DFT results

1. hawleyite (CdS), pressure: 3 GPa: r2SCAN (remark: doubtful: it includes the strain energy of another functional's geometry) enthalpy relative to the wurtzite structure 2.06 meV/atom
2. AlN in Fm-3m, at 3 GPa: r2SCAN enthalpy relative to the wurtzite structure 128.4 meV/atom